DFT results

r2SCAN+rVV10 predicts that the band of the symmetric Si-Cl stretch of Cl bonded to Si (mixed with the motion of the slab's own bonds; Si-Si stretch of Si bonded to two Cl and two Si; one mode per cell) at the reacting site after the step SiCl2(g) → SiCl2* (at the two atoms of one dimer (bare Si and bare Si)) on clean, 2×1-reconstructed (001) face of silicon (2.4 nm² supercell) (remark: the product may have lower forms; less sure, as it couples to atoms that were held) has a portion of the band attributable to the stated motion of 37 %.